{"formula": "ThTe2Cl2", "sg": "C2/m", "xc": "r²SCAN+rVV10", "ε′(633 nm)": 1.1, "imaginary part of the relative permittivity at 633 nm": 3.4}
{"formula": "Ti4ZnN2", "sg": "No. 63", "xc": "r2SCAN", "ε′(633 nm)": 2.2, "imaginary part of the relative permittivity at 633 nm": 21}
{"formula": "Ti3Fe2Rh", "sg": "No. 123", "xc": "r2SCAN", "ε′(633 nm)": 0.41, "imaginary part of the relative permittivity at 633 nm": 23}
{"formula": "Sc2Ag4Zn5", "sg": "No. 69", "xc": "r2SCAN", "ε′(633 nm)": -9.3, "imaginary part of the relative permittivity at 633 nm": 15}